Simulation summary

Q: What does DFT-r2SCAN give for RhCo6 in C2/m (+0.5% biaxial strain in the (001) plane)?
A: The mean atomic volume is 12 A^3/atom.

Q: What does rev-vdW-DF2 give for VTiHfSe₆ in Cm, No. 8?
A: The net spin moment is 0.1 Bohr magnetons per atom.

Task: estimate the SevenNet-0+D3(BJ) (machine-learned potential) result for ZrP₂O₆Cl₂ in P-3m1, No. 164.
Answer: mean atomic volume 16 A^3/atom

Task: estimate the DFT-PBEsol result for Cs2BaCd2Se4 in C2/m.
Answer: bulk modulus 20 GPa

Q: What does PET-OMat-S (machine-learned potential) give for MoZr₂Li in P4/mmm, No. 123 (remark: without LO-TO splitting)?
A: The highest optical phonon frequency at Γ is 337 cm⁻¹.

Q: What does DFT-r2SCAN give for SnMn₂Ge in I4mm, No. 107 (+3% biaxial strain in (001), no Poisson relaxation)?
A: The avg. NN distance r_NN is 2.547 angstrom, the shortest Mn–X distance (X in the first shell) is 2.491 angstrom and the maximum first-shell bond length around manganese is 2.962 angstrom.

Q: What does DFT-HSE06 give for Zr₂Ba₂S₅ in P4/mmm, No. 123?
A: The average DOS within approximately ±0.2 eV of the Fermi level is 0.275 states/eV per atom.

Q: What does DFT-r2SCAN give for Mg2HgZnS4 in Cm (+3% biaxial strain in the (010) plane, other dimensions held)?
A: The E_onset (α = 10 μm⁻¹) is 2.770 eV, the reflectance at 589 nm is 19.77 %, the 589 nm refractive index is 2.582, the optical constant k at λ = 589 nm is 0.204, the 193 nm refractive index is 2.325 and the optical constant k at λ = 193 nm is 1.476.